First-principles data

Formula & System & Theory & Remark & Result \\
\hline
amorphous Si$_3$N$_4$ with surface densities of 4.3 NH$_2$ and 4.3 NH per nm² & tris(cyclopentadienyl)lanthanum adsorbed, 10 Pa gas pressure, 1.16 nm² cell & transition-state theory on ωB97M-V//r2SCAN+rVV10 & not checked against measurements; one patch of a glass that a learned potential made; the slab has a lower form & log10 of the equilibrium fractional coverage by the intact molecule, ignoring reactions (250 °C) -0.1 \\
bare molybdenum(110) & MoCl5 adsorbed on a full inhibitor layer of p-toluidine (bound by toluidine → C7H8N* + ½ H2; 2.0 per nm²), less one molecule per cell,, 10 Pa gas pressure, 1.54 nm² cell & transition-state theory on r2SCAN+rVV10 & not checked against measurements; with estimated vibrations & log10 of the equilibrium fractional coverage by the intact molecule, ignoring reactions (400 °C) 0.0 \\
amorphous SiO2 with 4.1 OH per nm² & tricarbonyl(cycloheptatriene)molybdenum adsorbed on a full inhibitor layer of (dimethylamino)trimethylsilane (bound by SiMe3(NMe2) + H* → SiC3H9* + C2H7N; 2.8 per nm²), less one molecule per cell,, 1.45 nm² cell, gas at 10 Pa & transition-state theory on rev-vdW-DF2//r2SCAN+rVV10 & not checked against measurements; one patch of a glass that a learned potential made; the slab has a lower form; with estimated vibrations & log10 of the equilibrium fractional coverage by the intact molecule, ignoring reactions (250 °C) -8.2 \\
bare tungsten(110) & (cyclopentadienyl)tris(dimethylamido)hafnium adsorbed on a full inhibitor layer of C6H6 (bound by C6H6 → C6H5* + ½ H2; 2.7 per nm²), less one molecule per cell,, 10 Pa gas pressure, 1.48 nm² cell & transition-state theory on r2SCAN+rVV10 & not checked against measurements; with estimated vibrations & log10 of the equilibrium fractional coverage by the intact molecule, ignoring reactions (250 °C) 0.0 \\
amorphous Al2O3 with 7.2 OH per nm² & MoO2Br2 adsorbed on a full inhibitor layer of aniline (bound by aniline + OH* → C6H6N* + H2O; 4.5 per nm²), less one molecule per cell,, 1.11 nm² cell, gas at 10 Pa & transition-state theory on r2SCAN+rVV10 & not checked against measurements; one patch of a glass that a learned potential made; the slab has a lower form; with estimated vibrations & log10 of the equilibrium fractional coverage by the intact molecule, ignoring reactions (400 °C) -8.4 \\
bare Cu(111) & (cyclopentadienyl)tris(dimethylamido)hafnium adsorbed on a full inhibitor layer of butylphosphonic acid (bound by BuPO3H2 → PC4H10O3* + ½ H2; 5.4 per nm²), less one molecule per cell,, 1.48 nm² cell, gas at 10 Pa & transition-state theory on rev-vdW-DF2//r2SCAN+rVV10 & not checked against measurements; the reference layer relaxed to a lower form; with estimated vibrations & log10 of the equilibrium fractional coverage by the intact molecule, ignoring reactions (250 °C) -11.4 \\
bare ruthenium(0001) & methoxo(methyl)bis(methylcyclopentadienyl)hafnium adsorbed on a full inhibitor layer of ethanol (bound by EtOH → C2H5O* + ½ H2; 5.7 per nm²), 10 Pa gas pressure, 1.57 nm² cell & transition-state theory on optB88-vdW//r2SCAN+rVV10 & not checked against measurements; with estimated vibrations & log10 of the equilibrium fractional coverage by the intact molecule, ignoring reactions (250 °C) -7.7 \\
model native oxide of W: a-WO$_3$, 4.1 OH nm⁻² & butanethiol adsorbed, 10 Pa gas pressure, 1.46 nm² cell & transition-state theory on rev-vdW-DF2//r2SCAN+rVV10 & not checked against measurements; one patch of a glass that a learned potential made & log10 of the equilibrium fractional coverage by the intact molecule, ignoring reactions (250 °C) -6.0 \\